First-principles data

When an O atom (bonded to 1 In and 2 Zn; 3.81 Å from the defect) at an O vacancy holding one H (charge +1; as H on metal; the missing O was bonded to 2 Ga and 1 Zn; nearest metals Ga at 1.9 Å, Zn at 1.9 Å, Ga at 2.4 Å, Ga at 3.7 Å and Zn at 3.9 Å) in amorphous mixed oxide of indium, gallium and zinc in the atomic proportions 1:3:2 is calculated with r2SCAN meta-GGA (remark: not checked against measurements; a learned potential made the glass; without the cell's charged background, about 0.2 eV higher per unit of positive charge; with the core hole its sign may differ), the O 1s XPS binding energy shift (initial-state approximation) referenced to the mean of all O sites in the defect-free film is -0.90 eV and the initial-state chemical shift of the O 1s XPS binding energy from the same atom's defect-free value is 0.06 eV.
When an O atom (neighbours Ga at 1.81 Å (which has 4 O), In at 2.08 Å (6 O), In at 2.17 Å (5 O)) in amorphous mixed oxide of indium, gallium and zinc in the atomic proportions 3:1:1 (quenched sample no. 4, free of defects) is calculated with r2SCAN meta-GGA (remark: not checked against measurements; a learned potential made the glass), the O 1s XPS binding energy shift (initial-state approximation) referenced to the mean of all O sites in the defect-free film is -0.21 eV.